DFT results

- CH₂OH adsorbed on Mo(110) with an I precoverage of 6.2 nm⁻², periodic surface cell of 1.12 square nanometres: rev-vdW-DF2 shortest adsorbate-to-substrate C–Mo bond distance 2.27 Å, shortest adsorbate-to-substrate O–Mo bond distance 2.17 Å, C–H bond distance in the adsorbate 1.10 Å, C–O bond distance in the adsorbate 1.48 Å, O–H bond distance in the adsorbate 0.98 Å